Computed values

1. gaseous IrF2, name: iridium difluoride: r2SCAN-D4//ωB97X-D3(BJ) (remark: not checked against measurements; this method's vertical and adiabatic electronic energies are in an impossible order, so at least one is poor) adiabatic electron affinity 2.80 eV
2. gaseous Ru(PhEt)(dmbd), name: (2,3-dimethylbutadiene)(ethylbenzene)ruthenium: G0W0@ωB97X-D3(BJ)//ωB97X-D3(BJ) (remark: not checked against measurements) binding energy of occupied level 13 (counted from the highest, with levels of like energy grouped) 13.4 eV, binding energy of occupied level 14 (counted from the highest, with levels of like energy grouped) 13.9 eV, binding energy of occupied level 15 (counted from the highest, with levels of like energy grouped) 13.9 eV, binding energy of occupied level 16 (counted from the highest, with levels of like energy grouped) 14.6 eV, binding energy of occupied level 17 (counted from the highest, with levels of like energy grouped) 14.7 eV, binding energy of occupied level 18 (counted from the highest, with levels of like energy grouped) 15.1 eV
3. In-Ga-Zn oxide (amorphous, 5:1:6 metal atomic ratio), In atom (bonded to 5 O; to 6 O without the defect; 3.91 Å from the defect) at interstitial H (charge -1; as a hydroxyl; nearest metals Zn at 2.3 Å, Zn at 2.4 Å, Zn at 2.5 Å, In at 2.5 Å and Zn at 2.8 Å): LAK on r2SCAN geometries (remark: such values missed their lab check, which had only other elements; a learned potential made the glass; it may ionize in a larger cell; metals trap two of the electrons, and in HSE06 such forms are almost never as stable as charge +1; the sign means little, as η is near 1) quadrupole coupling C_Q of ¹¹⁵In 150 MHz
4. W on Mo's site in free-standing monolayer MoS2 (2H) under 4% biaxial tension: r2SCAN+rVV10 (remark: not checked against measurements) formation energy when neutral (from bcc W and bcc Mo) 0.21 eV
5. the gas-phase protolysis RuF5 + HCOOH → Ru(HCOO)F4 + HF: transition-state theory with Eckart tunneling on PW6B95-D3(BJ)//ωB97X-D3(BJ) (remark: the same calculation in ωB97M-V missed its lab check on rates; overstated, as the saddle lies below the reactants) log10 of the rate constant in cm³ molecule⁻¹ s⁻¹ (100 °C, high-pressure limit) -9.5, log10 of the rate constant in cm³ molecule⁻¹ s⁻¹ (200 °C, high-pressure limit) -9.6, log10 of the rate constant in cm³ molecule⁻¹ s⁻¹ (300 °C, high-pressure limit) -10.2, log10 of the rate constant in cm³ molecule⁻¹ s⁻¹ (400 °C, high-pressure limit) -10.7
6. hexagonal Ti3SiC2 (#194), tantalum hopping between interstitial positions: RPBE on r2SCAN geometries (remark: not checked against measurements) migration barrier (within the (001) plane) 0.63 eV, solution energy at the highest saddle (against bulk Ta) 3.04 eV, energy of the true interstitial above the lowest form, where it takes a host atom's site 0.40 eV, migration barrier as a true interstitial, never resting on a host atom's site 0.82 eV
7. beta-Ga2O3 (#12), complex of a carbon-on-oxygen substitution and an oxygen vacancy, O sites with 4 Ga ligands, mean bond length 2.01 Å, and 3 Ga ligands, mean bond length 1.87 Å, net spin moment 0 μB when the charge is +2 and 1 μB when it is +1, metastable geometry at charge +1: HSE06 hybrid DFT (remark: one charge is never the lowest (negative U); the host also self-traps holes; such energies were too low in their lab check) vertical emission energy if radiative (hole capture at charge +1) 1.19 eV
8. reaction CO* → C* + O* on Ru/Si-terminated CsCl-type RuSi(110) precovered with 14.4 Si per nm², slab cell with a surface area of 0.97 nm²: harmonic transition-state theory on r2SCAN+rVV10//rev-vdW-DF2 (remark: the same calculation in rev-vdW-DF2 missed its lab check on clean surfaces' barriers; an adsorbed state may be short-lived; the surface itself rearranges) log10 of the forward rate constant in s⁻¹ (200 °C) 1.0, log10 of the forward rate constant in s⁻¹ (300 °C) 3.0, log10 of the forward rate constant in s⁻¹ (400 °C) 4.4